Simulation summary

Q: What does LDA give for orthorhombic CoPd2 (Cmcm, #63) (90° spin spiral)?
A: The magnetic moment per atom is 0.00 μB per atom.

Q: What does PBEsol give for AgFe2SbTe4 (Aem2) (-1.2% biaxial strain in the (001) plane)?
A: The magnetic moment per atom is 0.04 μB per atom.

Task: estimate the HSE06 result for rhombohedral NiLa2MnO6 (R-3, #148).
Answer: magnetic moment per atom 0.50 μB per atom
In the lab, NiLa2MnO6 (double perovskite, P21/c) shows a saturation moment per atom of 0.496 μB (ceramic, low temperature).

Q: What does PBEsol give for tetragonal Fe4Rh (I4/m, #87)?
A: The magnetic moment per atom is 2.19 μB per atom.
As measured, Fe0.8Rh0.2 (alloy) has a saturation moment per atom of 2.42 μB.

Task: estimate the PBEsol result for U2Ni2In (P4/mbm) (+1.6% biaxial strain in the (001) plane).
Answer: magnetic moment per atom 0.45 μB per atom

Task: estimate the r2SCAN result for hexagonal GdAgIn (P-62m, #189) (cell parameters taken from GdCuIn).
Answer: magnetic moment per atom 2.45 μB per atom

Task: estimate the PBEsol result for monoclinic Cu4NiSi2S7 (C2, #5) (external pressure of 1.5 GPa).
Answer: magnetic moment per atom 0.09 μB per atom

Task: estimate the PBEsol result for rhombohedral Cr3Zn3O8 (R-3m, #166) (120-degree spin ordering).
Answer: magnetic moment per atom 0.00 μB per atom